Calculated properties

According to DFT (r2SCAN), an ordered alloy with nitrogen at a site fraction x = 1/8 on the phosphorus sublattice of InP (space group F$\bar{4}$3m, No. 216) (neutral In8P7N cell of symmetry F-43m, in tension along [111], other stresses relaxed) has a σ$_{true}$ at 1% tensile strain of 1.14 GPa, a σ$_{true}$ at 2.5% tensile strain of 2.87 GPa, a σ$_{true}$ at 5% tensile strain of 5.63 GPa, a σ$_{true}$ at 7.5% tensile strain of 8.10 GPa, a σ$_{true}$ at 8.8% tensile strain of 9.14 GPa and a σ$_{true}$ at 10% tensile strain of 10.0 GPa.
According to r2SCAN ΔSCF, an In atom (neighbours O at 2.05, 2.07, 2.16, 2.19 and 2.29 Å; nearest metal In at 3.16 Å; 1.97 Å from the defect) at an O vacancy (charge +2; the missing O was bonded to 4 In; nearest metals In at 2.0 Å, In at 2.3 Å, In at 2.5 Å, In at 2.6 Å and In at 3.1 Å) in amorphous In-Ga-Zn oxide (In:Ga:Zn = 4:1:1) (remark: not checked against measurements; a learned potential made the glass; includes a lasting rearrangement of the glass; without the cell's charged background, about 0.2 eV higher per unit of positive charge) has an In 3d core-level binding energy shift relative to the In average in the defect-free film of 0.32 eV.
According to DD-PBE0 on HSE06 geometries, a defect pair of a copper interstitial defect and indium substituting for hafnium in monoclinic HfO$_{2}$ (space group P2$_{1}$/c, No. 14) (charge +1, spin 1/2, about C1 symmetry, nucleus: Cu with 4 O at 1.90 to 1.93 Å, 1 In at 2.51 Å and 1 Hf at 2.58 Å, part of the defect and with the most spin) (remark: not checked against measurements) has a ⁶³Cu NQCC (eQV_zz/h) of 21.9 MHz.
At the ωB97X-D3(BJ) level, the gas-phase oxidative addition Mo(C6H6)(CO)2 + SiH2Cl2 → Mo(SiH2Cl)(C6H6)Cl(CO)2 (remark: the path may end in a higher isomer of the product) shows a ΔS$_{rxn}$ at 298 K and 1 bar of -176.7 J/(mol K) and a zero-point vibrational energy contribution to the heat of reaction of 6.0 kJ mol⁻¹.